First-principles data

- LaY3Ge2I4 (space group Pm, No. 6): PBEsol0 (remark: doubtful: it includes the strain energy of another functional's geometry) energy of mixing ΔE_mix (reference states: La2GeI2 and Y2GeI2, both in space group R-3m) 8.078 meV atom⁻¹